Calculated properties

Within one-shot HSE06 on r2SCAN+rVV10 orbitals and geometries, a free-standing (011) film of 8 cation layers cut from polar orthorhombic (Pca21) Hf0.5Zr0.5O2 (polar axis c, Hf and Zr in alternate planes, with 1 × (O replaced by NH) on each face per 37 Å² cell, faces named by its polarization as cut) (remark: not checked against measurements; the film left that phase as it relaxed, and what it became depends on the search) is found to have a slab excess energy over the bulk crystal and isolated NH₃ and H₂O at 0 K, divided by the combined area of both faces of 1.739 J m-2 and a relative energy (references: monoclinic P21/c bulk, free NH₃ and free H₂O, 0 K) of 574.7 meV per cation.
Within PBEsol on r2SCAN+rVV10 geometries, an isolated HfO₂(111) slab of 5 cation planes built from the cubic P-43m phase (each surface carrying 1 added HF per 44 Å²) (remark: not checked against measurements; the film left that phase as it relaxed, and what it became depends on the search) is found to have a surface excess energy per unit area relative to the parent crystal and gaseous HF at 0 K, averaged over both sides of 0.332 J m-2 and an E_form from bulk monoclinic P21/c and free molecular HF at 0 K of 247.7 meV per cation.
Within PBEsol on r2SCAN+rVV10 geometries, a free-standing (101) film of 8 cation layers cut from polar orthorhombic (Pca21) ZrO2 (polar axis c, with 1 H2O taken up on each face per 37 Å² cell) (remark: not checked against measurements; includes the effect of the field from its faces' net charge; it may have no barrier to the lower form; only metastable) is found to have a surface excess energy per unit area relative to the parent crystal and gaseous H₂O at 0 K, averaged over both sides of 1.005 J m-2 and an E_form from bulk monoclinic P21/c and free molecular H₂O at 0 K of 343.2 meV per cation.